Relaxed structures from a DFT study of the etch step (*NH)(*O)2SiF + HF(g) + NH3(g) → (*O)2SiF2···*NH2 + NH3(g) (HF adding across the Si-N back bond, with NH3 as the proton's relay; NH in place of one of the site's O neighbours) on α-cristobalite SiO2(101) with 4.9 single silanols per nm²

They can include metastable forms and reference structures, such as a clean host or a free molecule. Learned potentials proposed many of the starting structures, and made any amorphous part.

A slab (F2H20N2O62Si32), relaxed in r2SCAN+rVV10 with the first 40 atoms held:
118
Lattice="12.8567 0 0 -2.0524 12.6918 0 0 0 25" pbc="T T F"
H 7.08 2.814 6
H 3.353 5.987 6
H -0.375 9.16 6
H 8.755 12.333 6
H 1.73 0.184 6.474
H 10.859 3.357 6.474
H 7.132 6.53 6.474
H 3.405 9.703 6.474
O 5.86 1.102 7.332
O 2.133 4.275 7.332
O 11.262 7.448 7.332
O 7.535 10.621 7.332
Si 6.589 2.542 7.355
Si 2.862 5.715 7.355
Si -0.866 8.888 7.355
Si 8.264 12.061 7.355
Si 2.254 0.295 7.843
O 9.267 0.518 7.774
Si 11.383 3.467 7.843
O 5.539 3.691 7.774
Si 7.656 6.64 7.843
O 1.812 6.864 7.774
Si 3.929 9.813 7.843
O 10.941 10.037 7.774
O 0 2.816 7.898
O 9.129 5.989 7.898
O 5.402 9.162 7.898
O 1.675 12.335 7.898
Si 5.232 0.017 8.345
O 2.383 1.84 8.29
Si 1.505 3.19 8.345
O 11.512 5.013 8.29
Si 10.634 6.363 8.345
O 7.785 8.186 8.29
Si 6.907 9.536 8.345
O 4.058 11.358 8.29
O 7.806 2.577 8.414
O 4.078 5.75 8.414
O 0.351 8.923 8.414
O 9.481 12.096 8.414
Si 10.779 11.238 8.848
Si 9.106 1.717 8.851
O 10.406 2.674 8.865
Si 5.377 4.89 8.853
O 6.68 5.846 8.864
Si 1.65 8.064 8.858
O 2.953 9.02 8.862
O -0.774 12.193 8.864
O 5.217 0.652 9.828
O 1.545 3.902 9.786
O 10.654 7.011 9.823
O 6.93 10.169 9.828
O 10.565 10.669 10.341
O 8.934 1.124 10.354
O 5.214 4.291 10.352
O 1.462 7.496 10.357
O 0.227 2.201 11.224
Si 0.922 3.659 11.244
Si 4.63 0.449 11.316
O 9.145 5.459 11.295
Si 9.997 6.835 11.279
O 5.524 8.523 11.314
Si 6.286 9.944 11.285
O 1.838 11.718 11.424
O -0.151 4.812 11.596
O 9.033 8.083 11.611
O 5.252 11.149 11.599
O 3.625 1.661 11.678
Si 9.526 1.404 11.839
Si -1.72 10.884 11.842
Si 5.716 4.523 11.873
Si 1.963 7.702 11.89
O -0.276 10.197 11.985
O 11.01 0.821 12.079
O 9.627 2.999 12.08
O 3.433 7.061 12.085
O 7.181 3.889 12.155
O 5.829 6.086 12.221
O -1.538 12.452 12.185
O 5.895 0.536 12.336
Si 12.568 1.147 12.344
O 2.118 3.752 12.323
O 2.086 9.254 12.288
Si 8.73 4.311 12.355
O 11.166 6.81 12.397
Si 4.966 7.446 12.397
O 7.458 10.029 12.4
Si 1.222 10.616 12.458
Si -0.372 5.939 12.743
Si 5.102 12.299 12.716
Si 3.355 2.819 12.784
O 0.915 6.906 12.841
Si 8.799 9.2 12.762
O 4.705 3.741 12.884
O 10.074 10.188 12.85
N 8.521 0.598 12.978
H 9.09 0.229 13.735
O -0.069 1.792 13.821
O 8.956 4.813 13.887
O 5.102 8.018 13.902
O 1.184 11.146 13.963
H 0.848 1.799 14.143
F 4.844 11.614 14.119
O 2.912 2.215 14.208
H 9.881 4.894 14.162
O -0.752 5.218 14.157
H 5.984 8.212 14.238
O 8.455 8.52 14.198
H 7.173 1.798 14.339
H 5.944 2.894 14.338
H -0.283 4.409 14.385
H 1.771 11.828 14.352
H 3.481 1.487 14.602
H 9.083 7.902 14.578
N 6.356 2.121 14.864
F 4.534 0.494 15.024
H 5.552 1.295 14.959
H 6.652 2.456 15.774

A slab (F2H20N2O62Si32), relaxed in r2SCAN+rVV10 with the first 40 atoms held:
118
Lattice="12.8567 0 0 -2.0524 12.6918 0 0 0 25" pbc="T T F"
H 7.08 2.814 6
H 3.353 5.987 6
H -0.375 9.16 6
H 8.755 12.333 6
H 1.73 0.184 6.474
H 10.859 3.357 6.474
H 7.132 6.53 6.474
H 3.405 9.703 6.474
O 5.86 1.102 7.332
O 2.133 4.275 7.332
O 11.262 7.448 7.332
O 7.535 10.621 7.332
Si 6.589 2.542 7.355
Si 2.862 5.715 7.355
Si -0.866 8.888 7.355
Si 8.264 12.061 7.355
Si 2.254 0.295 7.843
O 9.267 0.518 7.774
Si 11.383 3.467 7.843
O 5.539 3.691 7.774
Si 7.656 6.64 7.843
O 1.812 6.864 7.774
Si 3.929 9.813 7.843
O 10.941 10.037 7.774
O 0 2.816 7.898
O 9.129 5.989 7.898
O 5.402 9.162 7.898
O 1.675 12.335 7.898
Si 5.232 0.017 8.345
O 2.383 1.84 8.29
Si 1.505 3.19 8.345
O 11.512 5.013 8.29
Si 10.634 6.363 8.345
O 7.785 8.186 8.29
Si 6.907 9.536 8.345
O 4.058 11.358 8.29
O 7.806 2.577 8.414
O 4.078 5.75 8.414
O 0.351 8.923 8.414
O 9.481 12.096 8.414
Si 5.37 4.891 8.848
Si 10.78 11.239 8.849
Si 9.105 1.719 8.857
O 10.408 2.674 8.867
O 6.681 5.839 8.867
Si 1.65 8.064 8.854
O 2.954 9.02 8.862
O -0.773 12.192 8.864
O 5.233 0.648 9.829
O 1.545 3.9 9.786
O 10.681 6.981 9.835
O 6.951 10.146 9.841
O 5.135 4.3 10.336
O 1.458 7.487 10.345
O 10.571 10.673 10.345
O 8.931 1.165 10.376
O 0.269 2.163 11.215
Si 4.655 0.407 11.315
Si 0.949 3.631 11.25
O 9.181 5.408 11.31
Si 10.055 6.771 11.3
O 5.573 8.437 11.288
Si 6.32 9.866 11.295
O 1.862 11.674 11.387
O -0.136 4.76 11.633
O 9.075 8.016 11.621
O 5.276 11.052 11.637
O 3.645 1.602 11.701
Si 5.7 4.469 11.837
Si -1.698 10.873 11.842
Si 9.522 1.392 11.871
Si 1.981 7.678 11.87
O 7.167 3.799 11.956
O 3.448 7.012 12.026
O -0.256 10.18 11.972
O 11.019 0.821 12.056
O 9.592 2.966 12.247
O -1.535 12.433 12.219
O 5.921 0.46 12.336
Si 12.575 1.136 12.341
O 2.16 3.714 12.309
Si 8.665 4.281 12.346
O 5.846 6.018 12.257
O 2.122 9.229 12.272
O 11.205 6.732 12.429
Si 4.974 7.383 12.373
O 7.479 9.902 12.432
Si 1.25 10.585 12.437
Si 5.121 12.223 12.731
Si 3.374 2.771 12.795
Si -0.308 5.887 12.794
O 0.94 6.907 12.83
Si 8.863 9.132 12.768
O 4.737 3.677 12.883
O 10.101 10.161 12.852
N 8.543 0.516 12.981
H 9.119 0.152 13.735
O -0.1 1.806 13.812
O 8.716 4.805 13.884
O 5.052 7.985 13.872
O 1.214 11.127 13.937
H 8.634 5.748 14.057
F 4.861 11.552 14.142
H 0.81 1.855 14.152
O 2.923 2.181 14.221
O -0.458 5.202 14.248
H 5.894 8.289 14.219
O 8.655 8.389 14.209
H 7.205 1.738 14.344
H 5.974 2.835 14.3
H -0.621 4.255 14.283
H 1.804 11.802 14.334
H 3.487 1.454 14.616
N 6.384 2.078 14.851
H 9.351 8.504 14.86
F 4.562 0.456 15.032
H 5.574 1.253 14.961
H 6.674 2.441 15.752
